With PET-MAD-S 1.6 (machine-learned potential), we obtain for Pd3PtGeSi3 in Pm a bulk modulus of 147 GPa.
With PBE+D3(BJ), we obtain for InNbSe2Te2 in P2/m a bulk modulus of 40 GPa.
With PET-OMat-S (machine-learned potential), we obtain for Ga3AlN3P in P3m1 a bulk modulus of 128 GPa.
With PET-MAD-S 1.6 (machine-learned potential), we obtain for In2Ga3BAl2P8 in Pm a bulk modulus of 81 GPa.